* carbon diselenide [No. 60]: rVV10 volume 28.6 Å³/atom
* Rb2CuNiCl6 [No. 164], under biaxial strain of +1% in the (0001) plane: DFT-r2SCAN volume 25.2 Å³/atom